Sr2ZrRuO6 [I4/m, #87] (+1.6% uniaxial strain along [001]) was studied in MACE-MPA-0 (machine-learned potential), where its volume equals 13.6 Å³ per atom.
Within GGA-PBEsol, lanthanum orthoniobate [Cmmm, #65] (on the lattice of YNbO4) is found to have a mean electron effective mass of 0.74 electron masses.
Within GGA-PBEsol, zirconium oxide sulfide [P-4m2, #115] is found to have a formation energy of -2.09 eV per atom.
Zr2CO [Fd-3m, #227] was studied in GGA-PBE, where its volume equals 12.7 Å³ per atom.
Rb5Cl3Br2 [Immm, #71] (+1% biaxial strain in the (001) plane) was studied in MACE-MPA-0 (machine-learned potential), where its energy relative to the unstrained cell equals 0.501 meV/atom and its mean in-plane stress, positive in tension equals 0.204 GPa.
10H-zinc monosulfide [P6_3mc, #186] (-1.5% biaxial strain in the (10-10) plane) was studied in GGA-PBE, where its mean electron effective mass equals 0.17 electron masses. In experiments on unstrained ZnS (hexagonal (C6v)), the electron mass is 0.28 m_e (single crystal).
Ga4AlP5 [R3m, #160] was studied in GFN1-xTB (tight binding), where its shear modulus (Hill average) equals 39.17 GPa, its Young's modulus (Hill average) equals 98.73 GPa, its elastic constant C11 equals 127.8 GPa, its elastic constant C12 equals 42.98 GPa, its elastic constant C13 equals 35.11 GPa and its elastic constant C33 equals 135.8 GPa.
Within GGA-PBE, KCrAs [P4/nmm, #129] is found to have a net magnetic moment of 0.00 μB per atom.
BVO4 [Cmmm, #65] was studied in GGA-PBEsol, where its volume equals 8.2 Å³ per atom.
CaCdZn2O4 [Amm2, #38] (+3% biaxial strain in the (010) plane) was studied in HSE06, where its computed smallest direct gap equals 2.185 eV.
Within GGA-PBE, GaAl2P2As [Imm2, #44] (+4.5% shear strain between [001] and [100]) is found to have an energy relative to the unstrained cell of 7.891 meV/atom and a shear stress of 2.565 GPa.
Within r2SCAN+rVV10, W2MoS6 [P3m1, #156] is found to have a hole mass (harmonic mean over directions) of 0.700 m_e.